Calculated properties

Crystal  Space group  Case  Functional  Remark  Electron effective mass [m_e]
Ge2STe  Pmc21  -  DFT (LDA)  doubtful  0.56
Ag6AsPSe8  Pm  -  DFT (r2SCAN)  -  0.17
Au$_{3}$TaSe$_{2}$S$_{2}$  Cmm2, no. 35  -  DFT-PBEsol  -  0.19
NbSe2IBr  P-1  sheet, 1 layer  HSE12s  -  0.81
InBiS  C2/m, no. 12  ultrathin sheet, 3L  r2SCAN+D3(BJ)+SOC  -  0.17
Ga₄InAlSeS₅  Cm, monoclinic  -  rMS-RPBEl  -  0.24
BaSrTiSnO$_{6}$  F$\bar{4}$3m, no. 216  -  mBJ  -  0.50
Mg2Ga2S2Se3  P-3m1  sheet, 2 layers  TM  -  0.14
4H-silver iodide  -  ultrathin sheet, 3L  r2SCAN+D3(BJ)  -  0.32
BaSr$_{3}$Sn$_{2}$Te$_{6}$  P1, no. 1  -  DFT (r2SCAN)  doubtful  0.25
LuOH  R-3m  -  DFT-PBEsol  -  0.69
W$_{4}$SeS$_{7}$  Cm, no. 8  -  GFN1-xTB (tight binding)  -  0.61
CdAl$_{4}$P$_{4}$S  Cm, no. 8  -  DFT-PBEsol  doubtful  0.35
Sb$_{2}$Ge$_{2}$O$_{7}$  C2/m, no. 12  -  DFT-PBEsol  -  0.43
In$_{2}$TaNbO$_{8}$  P2, no. 3  -  DFT (r2SCAN)  -  1.25
Hf3ZrS2Se6  Pm  sheet, 2 layers  TPSS  doubtful  0.39
Li$_{4}$Hf$_{3}$TiRh$_{4}$Pb$_{4}$  P$\bar{4}$3m, no. 215  -  EV93  -  2.80
AlIn3Ge4O14  R-3m  -  DFT (r2SCAN)  -  0.24
Bi$_{2}$O$_{2}$BrI  P4mm, no. 99  -  DFT (LDA)  -  0.36
RhTeBr  P21/m  sheet, 2 layers  EV93  -  0.28
Bi$_{2}$PoSe$_{2}$  R3m, no. 160  ultrathin sheet, 1L  r2SCAN+D3(BJ)  -  0.09
Pb$_{3}$Te$_{2}$Br$_{2}$  P$\bar{1}$, no. 2  -  DFT (LDA)  -  0.22
KNa$_{2}$Au$_{3}$C$_{6}$  C2/m, no. 12  -  DFT (r2SCAN)  -  0.33
SrAl2As2  P63/mmc  -  r2SCAN+D3(BJ)-ATM  -  0.32
Li$_{2}$TeCl$_{6}$  P$\bar{3}$1m, no. 162  ultrathin sheet, 3L  r2SCAN+D3(BJ)-ATM  -  1.04
MgPbSSe  P2/m, no. 10  -  DFT (r2SCAN)  -  0.31
MgZn$_{4}$S$_{4}$Te  R3m, no. 160  -  DFT (r2SCAN)  -  0.19
CaAg$_{2}$GeS$_{2}$Se$_{2}$  C2, no. 5  -  PBEsol+D3(BJ)  -  0.23
CaBiS$_{2}$Cl  C2/m, no. 12  -  DFT (r2SCAN)  -  0.41
SnTeS$_{4}$  C2/m, no. 12  ultrathin sheet, 1L  r2SCAN+D3(BJ)-ATM+SOC  -  0.42
Na$_{2}$Li$_{3}$SbO$_{5}$  Cm, no. 8  -  DFT (r2SCAN)  -  0.47
Ga$_{2}$AlP$_{3}$  C222, no. 21  -  hybrid DFT (HSE06)  doubtful  0.36